Computed values

HSE06 run on Si vacancy near the interface of SiO2 on the (0001) and (000-1) faces of 4H-SiC, 1.3 Å into the 4H-SiC from interface 2, the C face, (000-1), of 4H-SiC against SiO2, at a site bonded to 4 C (remark: one site in one model; a metastable level; the defect moves or rebonds away from this site; this method missed its lab check) finished: +1/0 trap level above the valence band edge of 4H-SiC = 2.62 eV, depth of the +1/0 charge transition level below the conduction band edge of 4H-SiC = 0.51 eV, Fermi level above the amorphous SiO2 VBM at which charge states +1 and 0 have equal formation energy = 4.99 eV, (+1/0) charge transition level below the CBM of amorphous SiO2 = 2.48 eV, 0/-1 trap level above the valence band edge of 4H-SiC = 2.48 eV, depth of the 0/-1 charge transition level below the conduction band edge of 4H-SiC = 0.66 eV